DFT results

| Formula | Space group | Functional | Result |
|---|---|---|---|
| Ba2GaTaO6 | Fm-3m | DFT (r2SCAN) | static dielectric constant 28 |
| HgS3Sn | C2221, no. 20 | r²SCAN, static, by perturbation theory | powder-averaged static d 29.51 pm/V; largest static d for like polarisations 40.32 pm/V |